Calculated properties

Compound & Symmetry & Method & Real relative permittivity (n² − k²) at 633 nm & Im(ε) at 633 nm \\
\hline
NiPt$_3$Al$_4$ & #146 & r²SCAN & 1.7 & 17 \\
rock-salt scandium monosulfide & #225 & r²SCAN & -5.9 & 2.2 \\
SrCu3P2 & C2/m & r²SCAN & 9.2 & 12 \\
ScHf$_2$Ni$_4$Ge$_2$Si$_2$ & #71 & r²SCAN & 6.8 & 20 \\
Ta$_2$ZnAl$_3$ & #194 & r²SCAN & 4.5 & 23 \\
NbVIr$_6$ & #187 & r²SCAN & 14 & 45 \\
Y$_3$Pd$_4$Ge$_4$ & #71 & r²SCAN & -2.4 & 9.7 \\
Ru$_2$AlSi & #123 & r²SCAN & 5.0 & 4.2 \\
Ru2ZrGa & Fm-3m & r²SCAN & 16 & 20 \\
Sr$_2$Pt$_5$Au$_5$ & #47 & r²SCAN & -4.0 & 22 \\
Pd$_2$PtGe$_2$ & #36 & r²SCAN & -3.6 & 20 \\
ScIrSi$_2$ & #62 & r²SCAN & 18 & 16 \\
TaIr & Pmma & r²SCAN & 5.1 & 21 \\
Pd2CuAu3 & Cmmm & r²SCAN & -8.3 & 15 \\
Ca$_2$CuAg & #11 & r²SCAN & -10 & 12 \\
Mg$_5$Zn$_2$In$_4$ & #55 & r²SCAN & -31 & 18 \\
NiRuIr & #40 & r²SCAN & -17 & 43 \\
SrCaMgZn & #216 & r²SCAN & -5.9 & 13 \\
MnRuPtZn & #216 & r²SCAN & -0.64 & 28 \\
CrNb$_2$Se$_4$ & #12 & r²SCAN & 9.0 & 12 \\
Zr$_4$GeSb & #124 & r²SCAN & 2.1 & 20 \\
YPd$_2$ZnGa$_2$ & #164 & r²SCAN & -11 & 15 \\
Sc$_2$Ir$_3$Ga & #194 & r²SCAN & 0.35 & 19 \\
Y6Pd2Al & Immm & r²SCAN & -3.3 & 16 \\